Calculated properties

- Ga₃Y₅(110) surface (C2/m, no. 12), top layer Y, then Y and Y: r²SCAN work function 3.06 eV
- AgCaMg(001) surface (Pnma, no. 62), top layer Ca, then Ag: r²SCAN work function 2.86 eV
- Ir₂Tm(311) surface (Fd3̄m, no. 227), top layer Ir, then Tm: r²SCAN work function 4.26 eV
- Bi₃O₇Pd(110) surface (C222₁, no. 20), top layer 2 O, then O: r²SCAN work function 4.73 eV
- B₂DyIr₂(010) surface (Fddd, no. 70), top layer B, then DyIr₂: r²SCAN work function 4.61 eV
- open-framework Si (Si24) (Cmcm, no. 63), (010) facet, top layer Si, then Si: r²SCAN work function 4.81 eV [measured: Si (phase not stated): work function 4.85 eV (clean surface in vacuum)]
- EuHg (Pm-3m), (100) surface, ending in Hg over Eu: r²SCAN work function 3.95 eV
- Au₂MgScSi₂(101̄0) surface (P6̄m2, no. 187), top layer Sc (out of ScMg), then 2 Si: r²SCAN work function 2.88 eV
- Pd8Al21 (I41/a), (110) surface, ending in Al over Pd, Al, 2 Al (out of 3 Al) and Pd: r²SCAN work function 4.26 eV
- UCo4B (P6/mmm), (0001) surface, ending in 3 Co over UB2: r²SCAN work function 4.55 eV
- Al12Si (Im-3), (110) surface, ending in half a plane of Si over Al: r²SCAN work function 4.21 eV
- CSc₃Sn(111) surface (Pm3̄m, no. 221), top layer half a layer of C, then Sc₃Sn: r²SCAN work function 4.14 eV